compound, symmetry, functional, formation energy from the elements [eV per atom]
Pd6SiSb2, "P-62m, no. 189", DFT-r2SCAN, -0.5
In2Zn3S6, "P3m1, no. 156", DFT-r2SCAN, -0.8
titanite-type TaAlCaO5, -, DFT-r2SCAN, -3.3
BiLaOSe2, "P4/nmm, no. 129", r2SCAN+rVV10, -1.9
La2PO2, "P-1, no. 2", DFT-r2SCAN, -2.9
NiCoY, "Imma, no. 74", DFT-r2SCAN, -0.2
Pt2ScB2C, "I4/mmm, no. 139", DFT-r2SCAN, -0.5